Simulation summary

the fluorite calcium difluoride (111) surface (9.2 Å film) was studied in DFT (LDA), where its electron affinity equals 1.5 eV.